- α-Al2O3 [R-3c], N on O's site next to interstitial Cu, charge +3, spin 3/2, about C1 symmetry, nucleus: Cu with 5 O at 1.91 to 1.98 Å, 1 N at 1.93 Å and 1 Al at 2.28 Å, part of the defect, 1.93 Å from the atom with the most spin: DFT-HSE06 (remark: transition-metal guests' couplings missed their lab check; much of the isotropic part may be the PAW potential's error; the orbital term is left out, and may be large) ⁶³Cu isotropic hyperfine constant -193 MHz